WMoS4 [P-3m1], -3% biaxial strain in the (0001) plane
functional: PBE+D3(BJ)
out-of-plane strain normal to (0001): 1.037 %

Hf2N2S [P63/mmc, hexagonal], -3% equibiaxial strain in (0001)
functional: DFT (PBEsol)
out-of-plane strain normal to (0001): 2.380 %

wurtzite indium nitride, -1.5% equibiaxial strain in (0001)
functional: DFT (PBEsol)
out-of-plane strain normal to (0001): 1.176 %

Sc2In2GaN5 [R3m, rhombohedral], +1% equibiaxial strain in (0001)
functional: DFT (PBEsol)
out-of-plane strain normal to (0001): -0.506 %

In3Te4 [R-3m, rhombohedral], +0.8% equibiaxial strain in (0001)
functional: PBE+D3(BJ)
out-of-plane strain normal to (0001): -0.912 %

TaSiC2 [P3m1, trigonal], +0.75% equibiaxial strain in (0001)
functional: DFT (PBE)
out-of-plane strain normal to (0001): -0.443 %

TiSn3S8 [R-3m], +1.5% biaxial strain in the (0001) plane
functional: DFT (PBEsol)
out-of-plane strain normal to (0001): -0.740 %

calcite-type gallium borate, +3% equibiaxial strain in (0001)
functional: DFT (PBEsol)
out-of-plane strain normal to (0001): -2.226 %